Calculated properties

1. reaction Ru(PhEt)(chd)* → Ru(cyclo[C(CHCH3)CHCHCHCHCH])(chd)* + H* on Ru(0001) precovered with 0.6 PhEt per nm², 1.59 nm² cell, PhEt: ethylbenzene, chd: 1,3-cyclohexadiene: RPBE//rev-vdW-DF2 (remark: any barrier to entering the layer is left out) apparent activation energy relative to the gas-phase reactant 1.27 eV